PBEsol predicts that a neutral C self-interstitial (Cᵢ) in Ge₂SiC (space group Pm, no. 6) (24-atom host supercell, chemical potentials taken from the elemental phases) has an E_f of 2.76 eV.

r²SCAN+SOC predicts that a neutral Te antisite on the Bi site (Te_{Bi}) in BiIn₄Te₃ (space group I4/mmm, no. 139) (32-atom host supercell, chemical potentials taken from the elemental phases) (remark: doubtful: it includes the strain energy of another functional's geometry) has an E_f of -0.69 eV.

LDA predicts that a neutral vacant Si site (Va_{Si}) (site 4 of 7) in ordered Ge₀.₁₈₇₅Si₀.₈₁₂₅ (space group C2, no. 5) (48-atom supercell, Ge-rich conditions) (remark: doubtful: it includes the strain energy of another functional's geometry) has an E_f of 3.72 eV.

AM05 predicts that a neutral In antisite on the Sb site (In_{Sb}) (next to 1 Al and 3 In) in Al₃In₃P₄Sb₂ (space group P1, no. 1) (24-atom host supercell, chemical potentials taken from the elemental phases) (remark: doubtful: it includes the strain energy of another functional's geometry) has an E_f of 1.57 eV.

LDA predicts that a neutral vacant Ni site (Va_{Ni}) in Ni₄PtZr (space group F-43m, no. 216) (24-atom host supercell, chemical potentials taken from the elemental phases) (remark: doubtful: it includes the strain energy of another functional's geometry) has an E_f of 1.85 eV.

HSE06 predicts that a neutral vacant C site (Va_{C}) (next to 4 Mo and 2 W) in ordered W₀.₂₅Mo₀.₇₅C (space group Pmn2₁, no. 31) (32-atom host supercell, chemical potentials taken from the elemental phases) (remark: doubtful: it includes the strain energy of another functional's geometry) has an E_f of 2.68 eV.

PBEsol predicts that a neutral vacant Pd site (Va_{Pd}) (5-fold site) in Sn₄InPd₃La₂ (space group P-4m2, no. 115) (30-atom host supercell, chemical potentials taken from the elemental phases) has an E_f of 1.18 eV.

r²SCAN predicts that a neutral vacant Bi site (Va_{Bi}) in Bi₂Pd₃S₂ (space group I2₁3, no. 199) (28-atom host supercell, chemical potentials taken from the elemental phases) has an E_f of 0.94 eV.

MACE-MPA-0 (machine-learned potential) gives a neutral Ta vacancy in TaRh2 (space group P63/mmc) (36-atom cell, Rh-rich) an E_f of -0.20 eV.

r²SCAN gives a neutral As antisite on the Ga site (As_{Ga}) (site 4 of 4) in ordered GaP₀.₁₂₅As₀.₈₇₅ (space group Cmm2, no. 35) (32-atom host supercell, chemical potentials taken from the elemental phases) an E_f of 2.51 eV.

r²SCAN+rVV10 gives a neutral vacant O site (Va_{O}) in GaSc₃O (space group P6₃/mmc, no. 194) (30-atom host supercell, chemical potentials taken from the elemental phases) an E_f of 6.65 eV.

r²SCAN predicts that a neutral vacant Te site (Va_{Te}) (site 1 of 8) in ordered Cd₀.₃₇₅Zn₀.₆₂₅Te (space group R3m, no. 160) (48-atom host supercell, chemical potentials taken from the elemental phases) has an E_f of 3.30 eV.

HSE06 gives a neutral Ni-on-Cu antisite in NiCu2In (space group P4/mmm) (32-atom cell, from the pure elements) (remark: doubtful: it includes the strain energy of another functional's geometry) an E_f of -0.06 eV.

vdW-DF2 gives a neutral vacant Zn site (Va_{Zn}) (site 3 of 3) in Zn₃Cd₂MgTe₆ (space group Pmm2, no. 25) (24-atom host supercell, chemical potentials taken from the elemental phases) (remark: doubtful: it includes the strain energy of another functional's geometry) an E_f of 1.99 eV.

HSE06 gives a neutral vacant Cd site (Va_{Cd}) (site 3 of 3) in ordered Cd₀.₆Zn₀.₄S₀.₈Te₀.₂ (space group Imm2, no. 44) (30-atom host supercell, chemical potentials taken from the elemental phases) (remark: doubtful: it includes the strain energy of another functional's geometry) an E_f of 4.74 eV.

rev-vdW-DF2 predicts that a neutral C interstitial in Au3In4Sn2 (space group I-4m2) (45-atom cell, from the pure elements) (remark: doubtful: it includes the strain energy of another functional's geometry) has an E_f of 4.08 eV.

rVV10 predicts that a neutral interstitial F atom (Fᵢ) in HPbOI (space group C2/m, no. 12) (32-atom host supercell, chemical potentials taken from the elemental phases) (remark: doubtful: the cell, or its vacuum, may be too small for this result) has an E_f of -1.44 eV.

PBEsol gives a neutral Sc self-interstitial (Scᵢ) in Sc₅CSe₄ (space group I4/m, no. 87) (30-atom host supercell, chemical potentials taken from the elemental phases) an E_f of 3.34 eV.

r²SCAN+rVV10 predicts that a neutral B vacancy (3-fold site) in CaW2B6 (space group Immm) (27-atom cell, from the pure elements) (remark: doubtful: it includes the strain energy of another functional's geometry) has an E_f of 2.75 eV.

PBEsol predicts that a neutral vacant As site (Va_{As}) in MnBaAs₂O₈ (space group C2/m, no. 12) (36-atom host supercell, chemical potentials taken from the elemental phases) (remark: not the ground state) has an E_f of 7.13 eV.

MACE-MPA-0 (machine-learned potential) predicts that a neutral Pt vacancy (site 1 of 4) in Mg2Pt9Ga (space group P4/mmm) (24-atom cell, from the pure elements) has an E_f of 1.05 eV.

MACE-MPA-0 (machine-learned potential) gives a neutral vacant Ni site (Va_{Ni}) (site 2 of 3) in Ni₇Co (space group P-6m2, no. 187) (24-atom supercell, Ni-rich conditions) an E_f of 1.51 eV.

r²SCAN predicts that a neutral Li interstitial in RbO8 (space group P4/mmm) (36-atom cell, Rb-rich) (remark: doubtful: it includes the strain energy of another functional's geometry) has an E_f of -2.06 eV.

LDA gives a neutral vacant Y site (Va_{Y}) (3-fold site) in Y₃Si (space group Pnma, no. 62) (32-atom supercell, Y-rich conditions) (remark: doubtful: it includes the strain energy of another functional's geometry) an E_f of 2.52 eV.

LAK gives a neutral Te antisite on the Sb site (Te_{Sb}) (next to 2 Se and 4 Te) in a sheet of Sb₂SeTe₂ (20-atom host supercell, chemical potentials taken from the elemental phases) (remark: doubtful: it includes the strain energy of another functional's geometry) an E_f of 1.10 eV.

optB88-vdW predicts that a neutral interstitial N atom (Nᵢ) in RhMgSi₂ (space group Cmcm, no. 63) (32-atom host supercell, chemical potentials taken from the elemental phases) (remark: doubtful: it includes the strain energy of another functional's geometry) has an E_f of -0.28 eV.

SevenNet-0+D3(BJ) (machine-learned potential) gives a neutral As antisite on the Nb site (As_{Nb}) (site 5 of 5) in Nb₅TaAs₂P₄ (space group P1, no. 1) (48-atom host supercell, chemical potentials taken from the elemental phases) an E_f of 2.13 eV.

PBEsol predicts that a neutral interstitial H atom (Hᵢ) in NiHf₆Se₂ (space group P31m, no. 157) (27-atom host supercell, chemical potentials taken from the elemental phases) has an E_f of -0.34 eV.

LDA gives a neutral Pt self-interstitial (Ptᵢ) in PtHfSr₂O₆ (space group C2/m, no. 12) (30-atom host supercell, chemical potentials taken from the elemental phases) (remark: doubtful: it includes the strain energy of another functional's geometry) an E_f of 4.97 eV.

PBEsol predicts that a neutral vacant Cu site (Va_{Cu}) (4-fold site) in Cu₃AgSr₂Sb₄ (space group P-4m2, no. 115) (30-atom host supercell, chemical potentials taken from the elemental phases) has an E_f of 0.28 eV.

OFR2 gives a neutral interstitial O atom (Oᵢ) in ordered Ga₀.₁₂₅Al₀.₈₇₅Sb (space group Cm, no. 8) (32-atom host supercell, chemical potentials taken from the elemental phases) (remark: doubtful: it includes the strain energy of another functional's geometry) an E_f of -1.39 eV.

PBEsol gives a neutral vacant Ga site (Va_{Ga}) (site 3 of 4) in Ga₂InP₂As (space group P3m1, no. 156) (36-atom host supercell, chemical potentials taken from the elemental phases) (remark: doubtful) an E_f of 3.21 eV.